Computed values

Compound & Theory & Shortest C–Mo bond length between adsorbate and surface [Å] & Shortest H–Mo bond length between adsorbate and surface [Å] & Shortest O–Mo bond length between adsorbate and surface [Å] & r$_{max}$(C–H), adsorbate-internal bonds [Å] & Intramolecular C–C bond length of the adsorbed species [Å] & Adsorbate C–O bond length [Å] \\
\hline
CH$_{2}$CO(ads) on Mo(321) & rev-vdW-DF2 & 2.11 & 2.13 & 1.99 & 1.14 & 1.48 & 1.36 \\